DFT results

When Ru2PdZn9 [P4/mmm] is calculated with DFT-r2SCAN, the mean Bader atomic volume of ruthenium is 17.2 Å3, the mean Bader atomic volume of palladium is 17.3 Å3 and the mean Bader atomic volume of zinc is 12.3 Å3.

We ran DFT-r2SCAN on Bi₃O₇P [No. 12] and found that its mean Bader atomic volume of bismuth is 18.5 Å3, its mean Bader atomic volume of phosphorus is 2.8 Å3 and its mean Bader atomic volume of oxygen is 14.2 Å3.

We ran r2SCAN+rVV10 on LaLi₂SbSe₄ [No. 74] and found that its mean Bader atomic volume of lithium is 4.2 Å3, its mean Bader atomic volume of lanthanum is 21.4 Å3, its mean Bader atomic volume of antimony is 22.0 Å3 and its mean Bader atomic volume of selenium is 35.9 Å3.

We ran DFT-r2SCAN on strontium orthogermanate (Sr₂GeO₄) [No. 14] and found that its mean Bader atomic volume of strontium is 16.7 Å3, its mean Bader atomic volume of germanium is 7.9 Å3 and its mean Bader atomic volume of oxygen is 15.7 Å3.